First-principles data

Crystal, Symmetry, Method, Compression modulus [GPa]
ZnSi2N2, "Pbca, No. 61", r2SCAN, 40
V2InLi3O8, "P1, No. 1", r2SCAN, 54
V2ScO4, "I41/amd, No. 141", r2SCAN, 189
SrSc4InON2, Cmcm, r2SCAN, 78